AgNbTeO6 (space group P-31c) / DFT (r2SCAN) / electric field gradient (EFG) Vzz at tellurium nuclei 1.01 ×10²¹ V/m² / Te quadrupolar asymmetry parameter ηQ 0.00 / electric field gradient (EFG) Vzz at oxygen nuclei 8.81 ×10²¹ V/m² / O quadrupolar asymmetry parameter ηQ 0.40 / magnitude of the O quadrupole coupling constant 5.46 MHz / highest nuclear quadrupole resonance frequency of oxygen 1.59 MHz
CrPd14Sn (space group P4/mmm) / DFT (r2SCAN) / plasma energy 4.11 eV / root-mean-square Fermi velocity 2.81 ×10⁵ m/s / ρ·λ 9.56 ×10⁻¹⁶ Ω m² / ħω_p,min 3.68 eV / largest principal plasma frequency 4.31 eV / ρ × λ (best axis) 8.90 ×10⁻¹⁶ Ω m²
CsRb2Pa3S8 (space group Cm) / r²SCAN+rVV10 / average net Bader charge per Cs atom 0.82 e / average net Bader charge per Rb atom 0.83 e / average net Bader charge per Pa atom 2.29 e / average net Bader charge per S atom -1.17 e
BiCrGeO6 (space group P4_2nm) / r²SCAN+U / occupation n_4s per Ge atom 0.6 / DOS-weighted average of E − E_VBM over occupied Ge 4s states -8.44 eV / occupation n_4p per Ge atom 0.9 / DOS-weighted average of E − E_VBM over occupied Ge 4p states -5.45 eV / occupation n_2p per O atom 5.0 / DOS-weighted average of E − E_VBM over occupied O 2p states -3.45 eV
CuTe2Cl (space group P2_1/c) / r²SCAN+rVV10 / effective mass of electrons at an angle of 4° to the normal of the ab plane 0.47 m0 / me*[010] 0.69 m0 / electron effective mass along a direction 4° from [100] 1.7 m0
Ag2Al2GeS6 (space group C2/m) / DFT (r2SCAN) / occupation n_3p per S atom 4.7 / DOS-weighted average of E − E_VBM over occupied S 3p states -2.53 eV
La7ZnCl12 (space group R-3) / r²SCAN+rVV10 / electron band mass 0.42 m0
K4Sn3Se8 (space group Ccce) / r²SCAN+rVV10 shifted to the HSE06 gap / long-wavelength refractive index 2.35 / ε∞ 5.54 / refractive index n (λ = 589 nm) 2.59 / Δn(λ → ∞) 0.192 / birefringence at 589 nm 0.253 / threshold energy for direct absorption of 1 per micrometer 2.53 eV
La2PdCu6Al3 (space group P2/m) / DFT (r2SCAN) / Fermi-level DOS projected onto La 5d orbitals (per eV per La atom) 0.86 / Fermi-level DOS projected onto La 4f orbitals (per eV per La atom) 0.084 / Fermi-level DOS projected onto Pd 4d orbitals (per eV per Pd atom) 0.26 / Fermi-level DOS projected onto Cu 3d orbitals (per eV per Cu atom) 0.12 / Fermi-level DOS projected onto Al 3p orbitals (per eV per Al atom) 0.50
LuTa3O9 (space group Pnma) / DFT (r2SCAN) / me*[010] 0.62 m0 / electron effective mass me* along the c direction 2.4 m0 / effective mass of electrons along the crystallographic a axis 7.0 m0
CaY2Se4 (space group Pnma) / r²SCAN+rVV10 / electron DOS effective mass 0.57 m0 / NC (300 K) 1.1e+19 cm^-3 / energy separation to the next conduction band 0.17 eV / hole effective mass mh* 0.64 m0 / density of states effective mass of holes 1.0 m0 / VB effective density of states at room temperature 2.7e+19 cm^-3
Sc2PtAl8 (space group P4/mmm) / DFT (r2SCAN) / total DOS at the Fermi energy calculated with SOC 0.29 per eV per atom / cohesive energy per atom with spin-orbit coupling (SOC) 4.41 eV atom⁻¹